| Crystal | Space group | Theory | Formation energy per atom [eV per atom] |
|---|---|---|---|
| Ba1 Fe1 N2 | Cmce, no. 64 | DFT (r2SCAN) | -0.58 |